r2SCAN meta-GGA predicts that the (001) surface of LaNiGa (P21/c) (ending in Ni over LaGa) has a mean of the two principal surface stresses (tension positive) of 0.6 N/m.

r2SCAN meta-GGA predicts that a missing carbon atom next to carbon-site boron (V(C)–B(C)) in 4H-SiC has an ε(+1/0) − E_v of 1.50 eV and an acceptor ionization energy (0/-1) of 1.69 eV.

r2SCAN with HSE06 band edges gives interstitial Si in coesite (SiO2) (C2/c) an ε(+4/+3) − E_v of 1.73 eV, an E_c − ε(+4/+3) of 5.98 eV, an ε(+3/+2) − E_v of 1.93 eV, an E_c − ε(+3/+2) of 5.77 eV, an ε(+2/+1) − E_v of 3.42 eV and an E_c − ε(+2/+1) of 4.29 eV.

DD-RSH-CAM predicts that Te vacancy in CuAlTeSe (Cc) (remark: further charges may be stable) has an ε(+2/0) − E_v of 0.59 eV, an E_c − ε(+2/0) of 2.13 eV, an ε(0/-2) − E_v of 2.30 eV and an E_c − ε(0/-2) of 0.42 eV.

r2SCAN+rVV10 gives the (20-1) surface of SbSe2 (C2/m) (ending in Se over Se and Sb) an E_surf of 0.18 J/m².

r2SCAN meta-GGA predicts that a neutral missing niobium atom (V(Nb)) in Nb2CS MAX phase (Nb-rich regime) has an energy of formation of 1.34 eV.

r2SCAN+rVV10 with HSE06 band edges predicts that W on Nb's site in sulvanite Cu3NbTe4 (P-43m) (in the growth that favours it most) (remark: further charges may be stable) has a formation energy ΔE_f with the Fermi level at the center of the bandgap of 0.32 eV.

r2SCAN+rVV10 gives C8H7Co2O6P (Cc) a total magnetic moment per atom of 0.00 μB/atom.

r2SCAN+rVV10 with HSE06 band edges predicts that interstitial H in defect chalcopyrite CdAl2Te4 (I-4) (in the growth that favours it most) has a formation energy E_f of the defect with charge +1 for a Fermi level at the top of the valence band of 0.62 eV and a formation energy E_f of the defect with charge -1 for a Fermi level at the top of the valence band of 3.02 eV.

r2SCAN meta-GGA predicts that cubic perovskite CaTiO3 has a Ti–O nearest-neighbor distance of 1.93 angstrom and a Ca–O nearest-neighbor distance of 2.72 angstrom.

r2SCAN+rVV10 with HSE06 band edges gives a silver-on-indium antisite defect (Ag(In)) in tetragonal AgIn3P2Te2 (P-4m2) (1d site at (0, 0, 0.5), at the chemical potential limit giving the lowest defect formation energy) (remark: further charges may be stable) a formation energy E_f of the defect with charge 0 for a Fermi level at the top of the valence band of 1.68 eV, a formation energy E_f of the defect with charge -1 for a Fermi level at the top of the valence band of 1.73 eV and a formation energy E_f of the defect with charge -2 for a Fermi level at the top of the valence band of 1.93 eV.

HSE06 hybrid DFT gives the monoclinic Ca2Fe7O11(110) surface (C2/m) (O termination above Ca, from the bulk band edges) an electron affinity (EA) of 2.46 eV.

r2SCAN+rVV10 predicts that the (10-1) surface of kermesite (Sb2OS2) (P-1) (S termination above S and 2 Sb) has a theoretical band gap energy at the crystal face of 1.50 eV.

DD-RSH-CAM gives a tellurium-on-phosphorus antisite defect (Te(P)) in tetragonal CuIn3P2Te2 (P-4m2) an ε(+1/0) − E_v of 0.97 eV and a donor ionization energy (+1/0) of 0.00 eV.

r2SCAN+rVV10 predicts that the rhombohedral Sn2O3(0001) surface (R-3) (Sn termination above 3 O, from the bulk band edges) has an electron affinity (EA) of 2.64 eV.

r2SCAN+U gives a randomly substituted solid solution of GdV0.625Ga0.375O3 (Pnma) a ΔH_f of -3.15 eV/atom.